DFT results

Ge11Si (space group P3m1) / GGA-PBEsol / calculated highest occupied to lowest unoccupied eigenvalue gap 0.100 eV
Al1 O4 Sc1 Zn1 (space group R3m), substitutional Li impurity at the Zn site, at a (0001) biaxial strain of -3% (ordered structure's axes), site fraction 1/4 / GGA-PBEsol / calculated highest occupied to lowest unoccupied eigenvalue gap 0.000 eV
HfZr2TiO8 (space group I-4), V substituting for Ti, 1 in 4 / HSEsol / calculated highest occupied to lowest unoccupied eigenvalue gap 2.702 eV / total spin magnetic moment of the cell 1 μ_B / largest single-site spin moment (m$_{max}$) 0.958 μ_B
Nb1 P2 Ta1 (space group Cm), substitutional Mo impurity at the Nb site (site 1 of 2), Mo doping level: 25% / r²SCAN / calculated highest occupied to lowest unoccupied eigenvalue gap 0.000 eV